First-principles data

Task: estimate the r²SCAN+rVV10 shifted to the HSE06 gap result for PbThTe$_{3}$ (#11).
Answer: n(0) 3.63, ε$_{inf}$ 13.2, real part of the complex refractive index at 589 nm 4.76, Δn (long-wavelength limit) 0.245, birefringence at 589 nm 0.397 and photon energy hν at the 1 per micron onset of direct absorption 1.29 eV